According to optB88-vdW//r²SCAN+rVV10, the reaction [C5H7N2]* + Ru(tmm)(CO)3 → [C5H7N2]Ru(tmm)(CO)2* + CO (Ru(tmm)(CO)3 = tricarbonyl(trimethylenemethane)ruthenium) at a full inhibitor layer of 1,3-dimethylimidazol-2-ylidene (bound by IMe → C5H7N2* + ½ H2; 3.4 per nm²) on bare TiN(100) surface (1.78 nm² cell) (remark: not checked against measurements; from a constrained structure, not a true saddle; its electronic state is in doubt) has an energy barrier with respect to the adsorbed state of 4.12 eV.
At the rev-vdW-DF2//r²SCAN+rVV10 level, the reaction C4H11O3Si* + H2 → Si(nBu)(OH)3 + H* at a full inhibitor layer of butyltrihydroxysilane (bound by Si(nBu)(OH)3 → SiC4H11O3* + ½ H2; 5.1 per nm²) on bare Ru(0001) (1.57 nm² cell) (remark: r2SCAN+rVV10 missed its lab check on layers' densities and losses) shows an energy barrier with respect to the adsorbed state of 0.67 eV and a ΔE_TS (vs. separated reactants) of 0.55 eV.
According to transition-state theory on optB88-vdW//r²SCAN+rVV10, the reaction O-H* + Ru(EtCp)(dmpd) → O-Ru(dmpd)* + EtCpH (Ru(EtCp)(dmpd) = (2,4-dimethylpentadienyl)(ethylcyclopentadienyl)ruthenium) on methylated amorphous SiO₂ with 2.8 Si-CH₃/nm² and 1.4 OH/nm² (model of SiOCH) (1.45 nm² cell, gas at 10 Pa) (remark: r2SCAN+rVV10 missed its lab check on sticking probabilities; one patch of a glass that a learned potential made; the slab may have a lower form) has a log10 of the rate constant from the adsorbed state in s⁻¹ at 250 °C of -2.7.
At the transition-state theory on r²SCAN+rVV10 level, the reaction O-H* + Mo(NtBu)2(NMe2)2 → O-Mo(NtBu)2(NMe2)* + HNMe2 (Mo(NtBu)2(NMe2)2 = bis(tert-butylimido)bis(dimethylamido)molybdenum) on amorphous HfO₂ with 6.7×10¹⁴ OH/cm² (2.39 nm² cell, gas at 10 Pa) (remark: this method missed its lab check on sticking probabilities; one patch of a glass that a learned potential made) shows a lg(r_net / s⁻¹) per site, competing pathways excluded, T = 150 °C of 4.2, a lg(r_net / s⁻¹) per site, competing pathways excluded, T = 250 °C of 4.1, a lg(r_net / s⁻¹) per site, competing pathways excluded, T = 350 °C of 4.0 and a lg(r_net / s⁻¹) per site, competing pathways excluded, T = 450 °C of 3.4.
According to optB88-vdW//r²SCAN+rVV10, HfCl4 adsorbed on a full inhibitor layer of phenol (bound by phenol → C6H5O* + ½ H2; 2.7 per nm²) on bare W(110) slab (1.48 nm² cell) (remark: not checked against measurements) has a non-dissociative adsorption energy (negative if bound) of -0.92 eV.